Calculated properties

Q: What does r²SCAN give for alpha-pentatantalum trisilicide (space group I4/mcm, tetragonal)?
A: The mean energy of a set of vacancies is 1.76 eV.